{"formula": "ZnSb2O4", "sg": "P42/mbc", "case": "neutral O vacancy (next to 2 Sb and 1 Zn), 28-atom cell, from the pure elements", "xc": "GGA-PBEsol", "formation energy E_f [eV]": 3.52}
{"formula": "Mo2SSeTe2", "sg": "P3m1", "case": "neutral antisite tellurium on the sulfur sublattice, 24-atom cell, from the pure elements", "xc": "LDA", "remark": "doubtful: it includes the strain energy of another functional's geometry", "formation energy E_f [eV]": 1.34}